Task: estimate the HSE06 ΔSCF on r2SCAN geometries result for a Zn atom (neighbours O at 1.86, 1.88 and 1.89 Å; nearest metal Zn at 3.09 Å; 2.22 Å from the defect) at an O vacancy (charge +2; the missing O was bonded to 1 Ga and 2 Zn; nearest metals Zn at 2.2 Å, Zn at 2.4 Å, Ga at 2.5 Å, Ga at 2.7 Å and Ga at 2.7 Å) in InGaZnO4 quenched into the amorphous state at 270 K ps⁻¹ (remark: not checked against measurements; a learned potential made the glass; includes a lasting rearrangement of the glass; without the cell's charged background, about 0.2 eV higher per unit of positive charge).
Answer: zinc 2p core-level binding energy minus its mean value in the film without defects 0.33 eV